Within SOGGA, the point defect O$_{i}^{0}$ in triclinic SbP in P$\bar{1}$ (supercell of 36 atoms, under antimony-rich conditions) (remark: doubtful: it includes the strain energy of another functional's geometry) is found to have a defect formation enthalpy ΔH$_{f}$ of -1.62 eV. Within SCAN+rVV10, the point defect V$_{Cs}^{0}$ in monoclinic CsGaSe$_{2}$ in C2 (32-atom supercell) is found to have a total spin moment per cell of 1.003 Bohr magnetons and a highest spin magnetic moment among all atomic sites of 0.091 Bohr magnetons. The point defect V$_{Au}^{0}$ in trigonal Mg$_{4}$Au$_{2}$Ag$_{3}$ in P$\bar{3}$m1 (supercell size: 36 atoms, reference: pure elements) was studied in DFT (PBEsol), where its defect formation enthalpy ΔH$_{f}$ equals 1.56 eV. an orthorhombic Co$_{5}$Ag$_{3}$(100) slab in Imm2 (film 5.3 angstroms in thickness) was studied in DFT (r2SCAN), where its net magnetization equals 1.23 Bohr magnetons per atom. The point defect Co$_{Cr}$ in hexagonal TaCrB$_{4}$ in P6/mmm (on 1 of 4 sublattice sites) was studied in DFT (PBEsol), where its electronic density of states near the Fermi level (within about 0.4 eV) equals 0.414 states/eV per atom, its spin polarization near E$_{F}$ equals 13.38 %, its total spin moment per cell equals 6.046 Bohr magnetons and its highest spin magnetic moment among all atomic sites equals 1.657 Bohr magnetons. Within DFT (PBEsol), tetragonal Sr$_{2}$MgIr$_{4}$Sn$_{3}$ in P$\bar{4}$m2 is found to have an E$_{form}$ of -0.44 eV/atom. Within PBEsol+DMFT, the point defect Ca$_{i}^{0}$ in rhombohedral CaIn$_{2}$TiO$_{6}$ in R3 (40-atom supercell) is found to have a largest persistent d-electron local moment in the paramagnet of 0.938 Bohr magnetons and a maximum short-time (τ = 0) d-shell moment of 1.355 Bohr magnetons. Within MACE-MPA-0 (machine-learned potential), monoclinic TaW$_{4}$Mo in P2$_{1}$/m is found to have a B$_{0}$ of 342 GPa. Within r2SCAN+rVV10, a tetragonal CrGeO$_{4}$(110) slab in I4$_{1}$md (film 4.4 angstroms in thickness) is found to have an EA of 6.57 eV. The point defect N$_{C}^{0}$ in monoclinic HfTi$_{4}$C$_{2}$N$_{3}$ in C2/m (30-atom supercell) was studied in r2SCAN+SOC, where its electronic density of states near the Fermi level (within about 0.4 eV) equals 0.339 states/eV per atom. The point defect Ti$_{Ag}^{0}$ in tetragonal TiAgAl$_{2}$ in P4/mmm (supercell size: 32 atoms, reference: pure elements) was studied in PET-OMat-S (machine-learned potential), where its defect formation enthalpy ΔH$_{f}$ equals 0.22 eV. tetragonal CaFeIrP$_{2}$ in I$\bar{4}$m2 was studied in v2-sregTM, where its electronic density of states near the Fermi level (within about 0.4 eV) equals 0.390 states/eV per atom. Within DFT (r2SCAN), orthorhombic Al$_{3}$PAs$_{2}$ in Imm2 is found to have a reciprocal of the direction-averaged inverse hole effective mass of 0.343 m₀. an orthorhombic Ca$_{3}$MgIn(001) slab in Cmcm (film 10.9 angstroms in thickness) was studied in DFT (PBEsol), where its electronic density of states near the Fermi level (within about 0.2 eV) equals 0.712 states/eV per atom. monoclinic GaSiGe$_{2}$C$_{3}$N in Pm was studied in hybrid DFT (HSE06), where its average nearest-neighbor distance around Si (CN = 4) equals 1.896 Å and its average nearest-neighbor distance around Ge (CN = 4) equals 1.946 Å. Within DFT (PBEsol), hexagonal WAl$_{5}$ in P6$_{3}$22 is found to have an electronic density of states near the Fermi level (within about 0.4 eV) of 0.186 states/eV per atom. The (100) surface of WRuO4 in Cmmm (10.2 Å film) was studied in r2SCAN+rVV10, where its electronic density of states near the Fermi level (within about 0.2 eV) equals 0.597 states/eV per atom. The point defect Ga$_{Rh}^{0}$ in cubic RhCoZnGa in F$\bar{4}$3m (supercell size: 32 atoms, reference: pure elements) was studied in r2SCAN+rVV10 (remark: doubtful), where its defect formation enthalpy ΔH$_{f}$ equals 1.61 eV. A neutral Ga vacancy in Ba3Ga2Si2 in Immm (35-atom cell) was studied in DFT (PBEsol), where its electronic density of states near the Fermi level (within about 0.4 eV) equals 0.549 states/eV per atom. Within hybrid DFT (HSE06), the point defect Mg$_{Ga}$ (site 1 of 3) in monoclinic Ga$_{3}$Al$_{5}$N$_{7}$As in Cm (on 1 of 6 sublattice sites) (remark: doubtful: the cell isn't fully relaxed) is found to have a substitutional energy of -0.66 eV. The (10-10) surface of Pt2AuCu in R-3m (8.0 Å film) was studied in hybrid DFT (HSE06), where its calculated energy gap equals 0.00 eV. hexagonal WMo$_{2}$Te$_{6}$ in P$\bar{6}$m2 was studied in r2SCAN+rVV10, where its lattice constant a equals 3.544 Å and its c lattice constant equals 22.06 Å. Within hybrid DFT (HSE06), monoclinic Al4 As2 Ga1 In1 Sb4 in Cm, no. 8 is found to have an E$_{form}$ of -0.33 eV/atom. Within hybrid DFT (HSE06), Mo substituting for Ti in TiPt7 in C2/m (1 in 4) is found to have an electronic density of states near the Fermi level (within about 0.4 eV) of 0.661 states/eV per atom. A sheet of WV$_{3}$Se$_{8}$ was studied in v2-sregTM, where its electronic density of states near the Fermi level (within about 0.4 eV) equals 0.404 states/eV per atom, its spin polarization near E$_{F}$ equals 10.00 % and its highest spin magnetic moment among all atomic sites equals 0.941 Bohr magnetons. Within DFT (r2SCAN), tetragonal HfTiZnGa in I$\bar{4}$m2 is found to have a calculated energy gap of 0.00 eV. The point defect H$_{i}^{0}$ in monoclinic Ba$_{2}$HgAsBi in Cc (30-atom supercell) was studied in DFT (LDA), where its calculated energy gap between occupied and unoccupied states equals 0.000 eV. The (11-20) surface of BiInO3 in R3c (11.7 Å film) was studied in vdW-DF3-opt1 (remark: doubtful: it includes the strain energy of another functional's geometry), where its surface energy per unit area equals 1.13 J m-2. monoclinic NaRuBi$_{2}$O$_{6}$ in P2$_{1}$/c was studied in DFT (PBEsol) (remark: not the ground state), where its aggregate compressional wave velocity V$_{P}$ equals 3.988 km s⁻¹, its shear sound speed (polycrystalline) equals 2.302 km s⁻¹ and its Debye temperature Θ$_{D}$ from the average sound velocity equals 321.9 K. The point defect V$_{P}^{0}$ (site 3 of 4) in monoclinic ordered Ta$_{0.5}$Nb$_{0.5}$P in C2 (supercell size: 36 atoms, reference: pure elements) was studied in hybrid DFT (HSE06) (remark: doubtful: it includes the strain energy of another functional's geometry), where its defect formation enthalpy ΔH$_{f}$ equals 4.74 eV. The point defect Sn$_{i}^{0}$ in hexagonal Zr$_{6}$FeSn$_{2}$ in P$\bar{6}$2m (27-atom supercell) was studied in DFT (LDA), where its electronic density of states near the Fermi level (within about 0.4 eV) equals 0.897 states/eV per atom. Within DFT (r2SCAN), the point defect As$_{i}^{0}$ in monoclinic Ga$_{3}$AlN$_{3}$As in Pm (supercell size: 32 atoms, reference: pure elements) is found to have a defect formation enthalpy ΔH$_{f}$ of 4.16 eV.